The $\mathrm{S_{O}}$–$\mathrm{Mg_{Hf}}$ pair in monoclinic HfO$_{2}$ (charge -1, spin 1/2, on the O site with 3 Hf at a mean 2.08 Å, about C1 symmetry, nucleus: Hf with 7 O at 2.05 to 2.27 Å and 1 S at 2.88 Å, 2.88 Å from the atom with the most spin) was studied in r²SCAN on HSE06 geometries (remark: this charge is never the stable one), where its spin-up minus spin-down electron count in the atom's Voronoi cell equals -0.007 electrons.
Within PBEsol on HSE06 geometries, the $\mathrm{Mo_{In}}$–$\mathrm{Al_{In}}$ pair in bixbyite In$_{2}$O$_{3}$ (Ia$\bar{3}$) (charge +2, spin 1/2, on the In site with 6 O at a mean 2.18 Å and the In site with 6 O at a mean 2.19 Å, about C1 symmetry, nucleus: Mo with 6 O at 1.81 to 2.24 Å, part of the defect and with the most spin) is found to have a spin-up minus spin-down electron count in the atom's Voronoi cell of 0.652 electrons.
Within DFT-HSE06, Zn on Si's site next to interstitial Ni in diamond cubic Si (Fd-3m) (charge -1, spin 1/2, about Cs symmetry, nucleus: Si with 4 Si at 2.36 Å, 5.88 Å from the atom with the most spin, mean of 2 alike) is found to have a spin-up minus spin-down electron count in the atom's Voronoi cell of 0.017 electrons, a site-projected net spin of s character (PAW sphere) of 0.002 electrons, a p-projected spin magnetization within the atom's PAW sphere of 0.006 electrons and a d-projected spin magnetization within the atom's PAW sphere of 0.001 electrons.
The $\mathrm{Y_{Zr}}$–$\mathrm{Mg_{Zr}}$ pair in monoclinic ZrO$_{2}$ (P2$_{1}$/c) (charge 0, spin 1/2, about C1 symmetry, nucleus: Zr with 7 O at 2.06 to 2.32 Å, 2.32 Å from the atom with the most spin) was studied in r²SCAN on HSE06 geometries, where its spin-up minus spin-down electron count in the atom's Voronoi cell equals -0.005 electrons.